Simulation summary

## ordered LiMg0.5Cd0.5Sb (P-4m2)
PBEsol results
elastic constant C13: 27.45 GPa
elastic constant C33: 67.38 GPa
elastic constant C44: 29.18 GPa
Poisson's ratio (Hill average): 0.244
longitudinal speed of sound in a polycrystal: 4.065 km/s
transverse speed of sound in a polycrystal: 2.365 km/s